Calculated properties

Calculations on an In atom (bonded to 6 O; 3.79 Å from the defect) at interstitial H (charge -1; as a hydroxyl; nearest metals Zn at 2.4 Å, Ga at 2.4 Å, Zn at 2.7 Å, In at 3.1 Å and In at 3.3 Å) in amorphous InGaZnO4 with DFT (r2SCAN) (remark: not checked against measurements; a learned potential made the glass; metals trap two of the electrons, and in HSE06 such forms are almost never as stable as charge +1; includes a lasting rearrangement of the glass; without the cell's charged background, about 0.2 eV higher per unit of positive charge; with the core hole its sign may differ) yield an initial-state ΔBE(In 1s) vs. the In mean in the defect-free film of -0.07 eV and an initial-state chemical shift of the In 1s XPS binding energy from the same atom's defect-free value of 0.19 eV.